[optB86b-vdW] MoRu3TaTi (P3m1): formation energy per atom = -0.24 eV/atom
[r²SCAN] N4Ta3W (P-6m2): formation energy per atom = -1.02 eV/atom
[RPA@r²SCAN] calcium metavanadate (C2/m) (remark: doubtful: it includes the strain energy of another functional's geometry): formation energy per atom = -2.66 eV/atom [measured: formation enthalpy -2330 kJ/mol (298 K)]
[PET-OMAD-S+D3(BJ) (machine-learned potential)] AlGaInSb3 (C2221): formation energy per atom = -0.02 eV/atom
[rev-vdW-DF2] InNbRu2 (Fm-3m): formation energy per atom = -0.22 eV/atom
[LDA] CoLaP (I41md): formation energy per atom = -1.09 eV/atom
[SOGGA] AgCdCu (I4mm): formation energy per atom = 0.02 eV/atom
[r²SCAN+rVV10] GeHfO8Pb2 (Pmmm): formation energy per atom = -1.85 eV/atom
[GGA-PBEsol] Cs2SICl3Br2 (Fmm2): formation energy per atom = -1.05 eV/atom
[HSE06+D3(BJ)] BiSb3Se6 (Pm): formation energy per atom = -0.30 eV/atom
[rev-vdW-DF2] BaCu4Sb4Sr3 (C2/m) (remark: doubtful: it includes the strain energy of another functional's geometry): formation energy per atom = -0.68 eV/atom
[RPA@r²SCAN] KLiSe (P-6m2) (remark: doubtful: it includes the strain energy of another functional's geometry): formation energy per atom = -1.35 eV/atom
[LDA] Cu2O4SiZn (C2/m): formation energy per atom = -1.76 eV/atom
[LDA] HfS7SeSn3 (P3m1) (remark: doubtful: it includes the strain energy of another functional's geometry): formation energy per atom = -0.78 eV/atom
[GGA-PBEsol] bismuth iron oxide (R-3c) (remark: doubtful): formation energy per atom = -1.21 eV/atom
[PET-OMat-S (machine-learned potential)] Se4SiTl2Zn (I-42m): formation energy per atom = -0.52 eV/atom
[vdW-DF-cx] Cu3Pt4 (R3) (remark: doubtful: it includes the strain energy of another functional's geometry): formation energy per atom = -0.11 eV/atom
[GGA-PBEsol] AlIrTiZn (F-43m): formation energy per atom = -0.66 eV/atom
[PET-OMAD-S (machine-learned potential)] InN6Sc5 (P-3m1): formation energy per atom = -1.71 eV/atom
[AM05] P2Si2TaTi (P4mm): formation energy per atom = -0.78 eV/atom
[SCAN+rVV10] GaLiO6Si2 (C222) (remark: doubtful: it includes the strain energy of another functional's geometry): formation energy per atom = -2.77 eV/atom
[HSE] Al3As3Bi2In2 (R3m): formation energy per atom = -0.22 eV/atom
[r²SCAN-L] ScNaSSe (R3m): formation energy per atom = -1.76 eV/atom
[HSE] Ta2HfMoP4 (Pmm2) (remark: doubtful: it includes the strain energy of another functional's geometry): formation energy per atom = -1.04 eV/atom